DFT results

| formula | symmetry | case | theory | remark | result |
|---|---|---|---|---|---|
| CsNaCrCl6 | P312 | - | r2SCAN+rVV10 | doubtful: the run may have ended in a false, metastable or unconverged electronic or spin state | N(E) within ~0.2 eV of EF 0.854 states/eV per atom; spin polarisation near the Fermi level 90.19 % |
| orthorhombic NbTl₃O₄ | Imm2, #44 | at 4 GPa | RS-DDH | - | calculated E_gap 3.11 eV |